Simulation summary

| Compound | Space group | Method | Result |
|---|---|---|---|
| intermetallic Gd4MgIr | F-43m | r²SCAN | elastic tensor component C11 89.9 GPa; elastic tensor component C12 38.6 GPa; elastic tensor component C44 24.7 GPa |
| Hf4SiN2 | Cmcm | r²SCAN | shortest Hf–N distance 2.20 angstrom; shortest Hf–Si distance 2.59 angstrom |
| P2SSnTi4 | P-6m2 | r²SCAN | volume-specific absorption cross-section σ_abs/V of a small sphere in H₂O (400–700 nm) 18 μm²/μm³; volume-specific absorption cross-section σ_abs/V of a small sphere in H₂O (700–1350 nm) 5.1 μm²/μm³ |
| C6H18MgN4O12S2 | P-1 | r2SCAN+rVV10 | hole mass 6° off [101] 12 m0; hole mass 5° off [10−1] 22 m0 |
| SrAgBiCl6 (strontium silver bismuth chloride) | P-31c | r2SCAN+rVV10 | distance to the convex hull 52 meV/atom; cohesive energy per atom 3.35 eV per atom; crystal density 4.03 g cm⁻³; formation energy with SOC -1.573 eV per atom |
| CsGeS4Sm | P212121 | r2SCAN+rVV10 | elastic tensor component C44 10.8 GPa; elastic tensor component C55 6.7 GPa; elastic tensor component C66 14.8 GPa |
| intermetallic SmZnSn | P63/mmc | r²SCAN | unscreened Drude ħω_p 2.22 eV; minimum unscreened plasma energy over polarizations 1.52 eV; position of the lowest plasmon resonance 13.49 eV; fraction of incident sunlight absorbed by an opaque specimen 48 %; visible light transmittance of a 10 nm film 24 %; hyperbolic bandwidth 0.04 eV |
| Sr2SmNbO6 (strontium samarium niobium oxide) | P21/c | r²SCAN | elastic tensor component C11 225 GPa; elastic tensor component C12 117 GPa; elastic tensor component C13 87.3 GPa; elastic tensor component C22 237 GPa; elastic tensor component C23 80.7 GPa; elastic tensor component C33 253 GPa |
| SrMg30MnO32 (strontium magnesium manganese oxide) | P4/mmm | r2SCAN+U | saturation magnetic polarisation J_s 0.094 T |
| WRuB4 (tungsten ruthenium boride) | P-6m2 | r²SCAN | formation enthalpy -0.31 eV per atom |
| MnP-type MoAs | Pnma | r²SCAN | bare plasma frequency ω_pl 3.06 eV; r.m.s. Fermi speed 3.38 ×10⁵ m/s; electrical resistivity times electron MFP 19.0 ×10⁻¹⁶ Ω m²; minimum plasma energy ħω_p 2.44 eV; ω_p,max 3.35 eV; resistivity–mean free path product along the best axis 15.5 ×10⁻¹⁶ Ω m² |
| CH8CuN2O5P2 | C2/c | r2SCAN+rVV10 | electron effective mass at 19° from the normal to the ab plane 12 m0; effective mass m_n* for electrons 19° away from the a axis 26 m0 |